DFT results

rhombohedral TaTi4C5 in #166, under biaxial strain of +1.5% in the (0001) plane by GGA-PBEsol => density of states within about 0.2 eV of the Fermi level 0.215 states/eV per atom, energy relative to the unstrained cell 8.189 meV/atom, mean in-plane stress, positive in tension 8.559 GPa
monoclinic PdNi3Ge2Si2 in #6, under biaxial strain of -1.5% in the (001) plane, other dimensions fixed by GGA-PBEsol => density of states within about 0.2 eV of the Fermi level 0.275 states/eV per atom, energy relative to the unstrained cell 7.917 meV/atom, mean in-plane stress, positive in tension -6.366 GPa
orthorhombic W5Mo2 in #69, uniaxial [010] strain of +2.4% by GGA-PBEsol => density of states within about 0.2 eV of the Fermi level 0.532 states/eV per atom, energy relative to the unstrained cell 9.680 meV/atom, uniaxial stress, positive in tension 8.428 GPa
MoN in P63/mmc, on the lattice of NbN by WC => density of states within about 0.2 eV of the Fermi level 0.908 states/eV per atom, mean Fermi velocity 3.395 10⁵ m/s
tetragonal Pb2ZrNbO6 in #107 by GGA-PBEsol => density of states within about 0.2 eV of the Fermi level 0.372 states/eV per atom
BaTi2Sb2S in P4/mmm, +0.8% uniaxial strain along [001] by GGA-PBEsol => density of states within about 0.2 eV of the Fermi level 0.936 states/eV per atom, spin polarisation near the Fermi level 26.90 %, largest spin moment on one atom 0.506 μB, energy relative to the unstrained cell 0.405 meV/atom, uniaxial stress, positive in tension 0.562 GPa
trigonal SnC5 in #156 by rSCAN => density of states within about 0.2 eV of the Fermi level 0.143 states/eV per atom
Rh5Ni3 in Cmm2, on the lattice of Pt5Ni3 by GGA-PBE => density of states within about 0.2 eV of the Fermi level 1.825 states/eV per atom, spin polarisation near the Fermi level -7.41 %, largest spin moment on one atom 0.653 μB
BaSrRu2O6 in Imm2, -1.6% biaxial strain in the (001) plane by GGA-PBE => density of states within about 0.2 eV of the Fermi level 0.397 states/eV per atom, spin polarisation near the Fermi level -36.19 %, largest spin moment on one atom 1.318 μB, energy relative to the unstrained cell 6.211 meV/atom, mean in-plane stress, positive in tension -4.681 GPa
hexagonal Ag3Ni2In in #187, under biaxial strain of +2% in the (0001) plane, other dimensions fixed by GGA-PBEsol => density of states within about 0.2 eV of the Fermi level 0.625 states/eV per atom, mean in-plane stress, positive in tension 4.742 GPa
PbSi3Ge4 in P3m1 by GGA-PBE => density of states within about 0.2 eV of the Fermi level 0.142 states/eV per atom
TiVS4, ultrathin sheet by GGA-PBEsol => density of states within about 0.2 eV of the Fermi level 0.549 states/eV per atom, spin polarisation near the Fermi level 8.63 %, largest spin moment on one atom 0.163 μB
AgInSe2 in R-3m, +2.4% uniaxial strain along [1-100] by DFT-LDA => density of states within about 0.2 eV of the Fermi level 0.372 states/eV per atom, mean Fermi velocity 4.886 10⁵ m/s
orthorhombic WMo2 in #69, uniaxial [001] strain of +1.5% by GGA-PBEsol => density of states within about 0.2 eV of the Fermi level 0.576 states/eV per atom, mean Fermi velocity 7.264 10⁵ m/s, energy relative to the unstrained cell 3.252 meV/atom, uniaxial stress, positive in tension 4.865 GPa
orthorhombic ordered CrP0.5As0.5 in #31, uniaxial [010] strain of +3% by TPSS => density of states within about 0.2 eV of the Fermi level 0.819 states/eV per atom, spin polarisation near the Fermi level 39.41 %, largest spin moment on one atom 1.122 μB
cubic double perovskite Ba2CaOsO6, under biaxial strain of +0.75% in the (111) plane by revPBE => density of states within about 0.2 eV of the Fermi level 0.462 states/eV per atom, spin polarisation near the Fermi level 88.52 %, largest spin moment on one atom 0.837 μB, energy relative to the unstrained cell 0.918 meV/atom, mean in-plane stress, positive in tension 1.258 GPa
PtCu in Pm-3m by GGA-PBE => density of states within about 0.2 eV of the Fermi level 1.038 states/eV per atom, mean Fermi velocity 3.128 10⁵ m/s
WZrS4, ultrathin sheet by r²SCAN => density of states within about 0.2 eV of the Fermi level 0.524 states/eV per atom
VPtSSe3 in P3m1, -1.6% biaxial strain in the (0001) plane by PBE+D3(BJ) => density of states within about 0.2 eV of the Fermi level 0.372 states/eV per atom, spin polarisation near the Fermi level 59.24 %, largest spin moment on one atom 1.190 μB, energy relative to the unstrained cell 4.464 meV/atom, mean in-plane stress, positive in tension -2.248 GPa
trigonal Ga3NAs2 in #156 by r²SCAN => density of states within about 0.2 eV of the Fermi level 0.091 states/eV per atom
cubic ordered Hf0.75Ti0.25N in #221 by r²SCAN => density of states within about 0.2 eV of the Fermi level 0.363 states/eV per atom, shear modulus (Hill average) 179.8 GPa, Young's modulus (Hill average) 446.7 GPa, elastic constant C11 633.1 GPa, elastic constant C12 116.7 GPa, elastic constant C44 140.6 GPa
ε-Cu3Sn in #59, at 3 gigapascals by GGA-PBE (remark: doubtful: the k-mesh, or the interpolation on it, may be too coarse) => density of states within about 0.2 eV of the Fermi level 0.280 states/eV per atom
orthorhombic CuPF4 in #65, at 12 gigapascals by GGA-PBEsol => density of states within about 0.2 eV of the Fermi level 0.427 states/eV per atom, spin polarisation near the Fermi level -66.79 %, largest spin moment on one atom 0.206 μB
monoclinic ordered PtSi0.25Ge0.75 in #6 by GGA-PBE => density of states within about 0.2 eV of the Fermi level 0.244 states/eV per atom